Calculated properties

With r2SCAN+D4, we obtain for the (202̄1) facet of BiZr₄Te₃ (space group No. 187) a surface energy of 1.01 J m⁻².
Calculations on B2 YCd (space group No. 221) with r2SCAN yield a total magnetic moment per atom of 0.00 Bohr magnetons per atom.
With r2SCAN, against HSE06's band edges, we obtain for a vacant selenium site (Va_Se) in spinel Y₂CdSe₄ (space group No. 227) an EC − ED of 0.10 eV and a min(ET − EV, EC − ET) for the deepest defect level of 0.10 eV.
With r2SCAN, we obtain for Sc2O (space group P-3m1) a weighted surface energy of the Wulff shape of 1.21 J m⁻², a relative area of the most exposed facet family in the Wulff construction of 66 %, a flatness of the equilibrium crystal shape of 1, an elongation ratio of the Wulff shape of 1.13, a Wulff shape sphericity Ψ of 0.91 and a 5 nm particle formation energy of -1.961 eV/atom.
With r2SCAN+rVV10, we obtain for Sc₂Hf₂N₃ (space group No. 12) a mean atomic volume of 13.1 Å³ per atom.
With r2SCAN+rVV10, we obtain for the (010) facet of NaTbCdTe₃ (space group No. 63) (remark: 4f levels left out) an electron affinity at the semilocal level of 2.70 eV and an E_vac − E_VBM (semilocal DFT) of 4.43 eV.
Calculations on Y2ZrCo2 (space group Immm) with r2SCAN yield a formation energy from the elements of -0.07 eV/atom.
With r2SCAN, we obtain for V₅Ga₂B₂C (space group No. 166) a total magnetic moment per atom of 0.00 Bohr magnetons per atom.